Calculations on gaseous CrO2Cl2⁺ (doublet, rearranged, cation of: dichlorodioxochromium) with ωB97X-D3(BJ) yield a Hirshfeld charge on Cr of 0.83 e, a lowest Hirshfeld partial charge on any O atom of -0.14 e, a highest Hirshfeld charge on any O atom of -0.11 e, a lowest Hirshfeld partial charge on any Cl atom of 0.05 e, a highest Hirshfeld charge on any Cl atom of 0.36 e and a Hirshfeld spin on Cr of 1.18.
With ωB97X-D3(BJ), we obtain for gaseous CrF3⁺ (triplet, cation of: chromium trifluoride) a Hirshfeld charge on Cr of 1.29 e, a Hirshfeld charge on each F atom of -0.10 e, a Hirshfeld spin on Cr of 1.80 and a Hirshfeld atomic spin population of each F of 0.07.